Nb2SnC MAX phase (P63/mmc): theory against experiment

### Debye temperature
| source | value | notes |
|---|---|---|
| r²SCAN | 420 K | calculated |
| measured | 324 K | 211 MAX phase, calorimetric |
| measured | 380 K | 211 MAX phase, calorimetric |

### Young's modulus
| source | value | notes |
|---|---|---|
| optB86b-vdW | 217 GPa | calculated |
| HSE06+D3 | 273 GPa | calculated |
| PBE | 209 GPa | calculated |
| RPBE | 199 GPa | calculated |
| vdW-DF2 | 149 GPa | calculated |
| HSE06 | 241 GPa | calculated |
| r²SCAN+D4 | 221 GPa | calculated |
| B3LYP | 214 GPa | calculated |
| PBEsol | 229 GPa | calculated |
| r²SCAN | 215 GPa | calculated |
| r²SCAN+D3 | 227 GPa | calculated |
| PBE0 | 259 GPa | calculated |
| LDA | 238 GPa | calculated |
| r²SCANh | 235 GPa | calculated |
| measured | 216 GPa | 211 MAX phase |

### Thermal expansion at 300 K
| source | value | notes |
|---|---|---|
| PBEsol, quasi-harmonic to first order | 6.9 10⁻⁶/K | calculated |
| PET-OMAD, quasi-harmonic to first order (on a structure that the potential relaxed and DFT didn't), by a learned potential | 7.7 10⁻⁶/K | calculated |
| PBEsol, fully quasi-harmonic | 7.2 10⁻⁶/K | calculated |
| r²SCAN, quasi-harmonic to first order | 7.6 10⁻⁶/K | calculated |
| r²SCAN | 7.6 10⁻⁶/K | calculated |
| measured | 9.3 10⁻⁶/K | average over a and c axes, high-temperature diffraction |

### Density
| source | value | notes |
|---|---|---|
| r²SCAN | 8.26 g/cm³ | calculated |
| PBEsol | 8.446 g/cm³ | calculated |
| PBE | 8.18 g/cm³ | calculated |
| r²SCAN+rVV10 | 8.32 g/cm³ | calculated |
| measured | 8.4 g/cm³ | theoretical density from lattice parameters |

### Resistivity at 300 K
| source | value | notes |
|---|---|---|
| r²SCAN | 18 μΩ cm | calculated |
| PBEsol with spin–orbit coupling | 15 μΩ cm | calculated |
| the Boltzmann equation for a metal (on r²SCAN's electron-phonon coupling, with PBEsol's spin-orbit correction) | 18.06 μΩ cm | calculated |
| PBEsol | 14.76 μΩ cm | calculated |
| measured | 58 μΩ cm | 300 K |
| measured | 57.7 μΩ cm | 211 MAX phase, 300 K |

### Band gap
| source | value | notes |
|---|---|---|
| WC | 0.00 eV | calculated |
| LDA (VWN) | 0.00 eV | calculated |
| PW91 | 0.00 eV | calculated |
| PBE | 0.00 eV | calculated |
| LDA | 0.00 eV | calculated |
| LAK | 0.00 eV | calculated |
| r²SCAN+rVV10 | 0.00 eV | calculated |
| r²SCAN | 0.00 eV | calculated |
| PBE+SOC | 0.00 eV | calculated |
| SCAN | 0.00 eV | calculated |
| AM05 | 0.00 eV | calculated |
| PBEsol | 0.00 eV | calculated |
| measured | 0 eV | a metal, no gap |